compound  case  theory  m(Cl) within the atomic spheres at t = 13.69 fs [μ_B]  m(Cl) within the atomic spheres at t = 25.8 fs [μ_B]  m(Cl) within the atomic spheres at t = 43.33 fs [μ_B]  m(Cl) within the atomic spheres at t = 68.72 fs [μ_B]  m(Cl) within the atomic spheres at t = 98.86 fs [μ_B]  m(Cl) within the atomic spheres at t = 134.59 fs [μ_B]
(0001) surface of ruthenium, initially bare, with 15.9 chlorine atoms added per square nanometer  recoil ejection of Cl from the surface, 0.76 nm² slab at 0 K, outermost Cl with 1 bond to substrate Ru, launched at 3.496 eV along the outward normal, single run  r²SCAN molecular dynamics  0.02  0.09  0.30  0.38  0.46  0.53